Calculations on H2S adsorbate on a clean NiO(100) substrate (adsorbed without dissociation, 0.73/nm²) with r2SCAN+rVV10 (remark: no Hubbard U) yield a shortest bond from adsorbate S to surface Ni of 2.39 Å and a largest change in S-H bond length on adsorption of 0.005 Å.
With r2SCAN+rVV10, we obtain for SO2 adsorbed on a bare NiSi(010) slab, Pnma convention with the shortest lattice constant along b (adsorbed without dissociation, 0.89/nm²) (remark: the thin slab distorts; the surface is metastable, as it has a lower form) a shortest bond from adsorbate S to surface Ni of 2.31 Å, a shortest bond from adsorbate O to surface Si of 1.72 Å and a largest change in S-O bond length on adsorption of 0.189 Å.
With rev-vdW-DF2, we obtain for CH3CH2SH on clean Ni(111) (adsorbed without dissociation, 1.20/nm²) (remark: at best metastable, as a reacted form is lower in r2SCAN+rVV10) a shortest bond from adsorbate S to surface Ni of 2.15 Å.
Calculations on H2S adsorbate on a clean NiAl(110) substrate (adsorbed without dissociation, 1.08/nm²) with rev-vdW-DF2 yield a shortest bond from adsorbate S to surface Ni of 2.30 Å.